Calculated properties

## Cs2Hg2NiBr8 (C2/m)
r2SCAN+U+rVV10 results
hole mass (along b): 2.1 m_e
hole mass (at 12° from the normal to the bc plane): 26 m_e

## MnInSn2S5 (P21)
r2SCAN+rVV10 results
hole mass (at 18° from the normal to the ab plane): 0.50 m_e
hole mass (along b): 0.51 m_e
hole mass (at 18° from a): 3.2 m_e

## Cs3Ca2Cl6 (I4/mmm)
r2SCAN+rVV10 results
hole mass (in the ab plane): 16 m_e
hole mass (along c): 37 m_e

## MnCr3P6Te2O24 (P1)
r2SCAN+U results
hole mass (at 6° from [1−11]): 15 m_e
hole mass (at 20° from [10−1]): 26 m_e

## Ag2TcBr4F2 (P-1)
r2SCAN+rVV10 results
hole mass (at 15° from a): 1.3 m_e
hole mass (at 2° from [111]): 1.7 m_e
hole mass (at 2° from [01−1]): 20 m_e

## V3TeBr4Cl3 (P1)
r2SCAN+U+rVV10 results
hole mass (at 13° from c): 3.6 m_e
hole mass (at 13° from the normal to the bc plane): 6.5 m_e
hole mass (at 11° from the normal to the ac plane): 21 m_e

## Hg3VO2F6 (C2/m)
r2SCAN+U+rVV10 results
hole mass (at 19° from the normal to the ab plane): 1.7 m_e
hole mass (along b): 2.7 m_e
hole mass (at 19° from a): 8.1 m_e

## Rb2Cu3Br8 (P-1)
r2SCAN+rVV10 results
hole mass (at 10° from a): 1.4 m_e
hole mass (at 3° from b): 7.2 m_e

## Mn3SiS2F6 (C2)
r2SCAN+U results
hole mass (normal to the ab plane): 1.3 m_e
hole mass (along a): 3.8 m_e
hole mass (along b): 13 m_e

## BaPtIO6 (P312)
r2SCAN meta-GGA results
hole mass (in the ab plane): 18 m_e
hole mass (along c): 39 m_e

## MgCo3FeO8 (C2/m)
r2SCAN+U results
hole mass (along b): 0.97 m_e
hole mass (at 2° from c): 5.6 m_e

## Ra2BiF8 (Imm2)
r2SCAN meta-GGA results
hole mass (along b): 7.8 m_e
hole mass (along a): 32 m_e
hole mass (along c): 42 m_e

## PtAuSbO6 (C2/c)
r2SCAN meta-GGA results
hole mass (along b): 1.6 m_e
hole mass (at 6° from the normal to the ab plane): 2.1 m_e
hole mass (at 6° from a): 3.0 m_e

## K5UO6 (C2/m)
r2SCAN meta-GGA results
hole mass (at 6° from the normal to the ab plane): 22 m_e
hole mass (along b): 28 m_e

## Rb2CePuSe4 (P2/m)
r2SCAN+rVV10 results
hole mass (along b): 35 m_e

## Na2BiF6 (P42/mnm)
r2SCAN meta-GGA results
hole mass (in the ab plane): 22 m_e
hole mass (along c): 15 m_e

## Cs8Br3Cl4 (C2/m)
r2SCAN+rVV10 results
hole mass (at 3° from the normal to the ab plane): 3.0 m_e
hole mass (along b): 3.0 m_e
hole mass (at 3° from a): 3.1 m_e

## TlPdTc2O8 (P-1)
r2SCAN meta-GGA results
hole mass (at 9° from b): 2.2 m_e
hole mass (at 17° from the normal to the ab plane): 10 m_e
hole mass (at 18° from a): 34 m_e

## MgCoFeO4 (P4122)
r2SCAN+U results
hole mass (in the ab plane): 9.9 m_e
hole mass (along c): 5.2 m_e

## BiMnO3 (Pnma)
r2SCAN+U results
hole mass (along a): 1.5 m_e
hole mass (along c): 2.8 m_e
hole mass (along b): 2.9 m_e

## Sr3Ru2O9 (P-1)
r2SCAN meta-GGA results
hole mass (at 2° from [110]): 3.6 m_e
hole mass (at 7° from [1−10]): 8.2 m_e

## BiP4O12 (C2/c)
r2SCAN meta-GGA results
hole mass (along b): 8.6 m_e
hole mass (along c): 9.3 m_e

## MnAsF2 (P21/m)
r2SCAN+U+rVV10 results
hole mass (along a): 0.34 m_e
hole mass (along b): 2.9 m_e

## RbOsV2O8 (P-1)
r2SCAN meta-GGA results
hole mass (at 15° from the normal to the ac plane): 2.0 m_e
hole mass (at 14° from a): 6.8 m_e

## Ba2Fe3O8 (P-1)
r2SCAN+U results
hole mass (at 5° from a): 1.6 m_e
hole mass (at 9° from b): 5.5 m_e
hole mass (at 6° from the normal to the ab plane): 23 m_e

## Na3GdF7 (P1)
r2SCAN meta-GGA results
hole mass (at 2° from the normal to the ab plane): 2.1 m_e
hole mass (at 8° from [110]): 15 m_e
hole mass (at 8° from [1−10]): 22 m_e

## Rb2TcS3 (C2/m)
r2SCAN+rVV10 results
hole mass (at 8° from the normal to the bc plane): 1.6 m_e
hole mass (at 8° from c): 31 m_e

## Cu3TiO4 (C2/m)
r2SCAN+U results
hole mass (along b): 2.1 m_e
hole mass (at 5° from a): 9.0 m_e
hole mass (at 5° from the normal to the ab plane): 22 m_e

## Rb2Cu2NiCl6 (P-1)
r2SCAN+U+rVV10 results
hole mass (at 3° from b): 2.8 m_e
hole mass (at 20° from [10−1]): 16 m_e
hole mass (at 15° from [1−11]): 27 m_e

## TiF2 (Pc)
r2SCAN+U+rVV10 results
hole mass (along c): 1.7 m_e
hole mass (along b): 4.5 m_e

## Fe(O2)F2 (P-1)
r2SCAN+U+rVV10 results
hole mass (along b): 14 m_e

## AgMgPdF6 (C2/c)
r2SCAN meta-GGA results
hole mass (at 13° from [101]): 1.6 m_e
hole mass (along b): 4.0 m_e
hole mass (at 21° from [10−1]): 6.5 m_e